Simulation summary

DFT (r2SCAN) predicts that AgLiIn₂Se₄ in I4̄ has an E_f of -0.79 eV atom⁻¹.
MACE-MPA-0 (machine-learned potential) predicts that RuCuAl₄ in R3̄m has an E_f of -0.28 eV atom⁻¹.
AM05 gives GeSiO4 in P2221 (remark: doubtful: it includes the strain energy of another functional's geometry) an E_f of -2.19 eV atom⁻¹.
MS0 predicts that Ta2WC2Si in I4mm has an E_f of 0.02 eV atom⁻¹.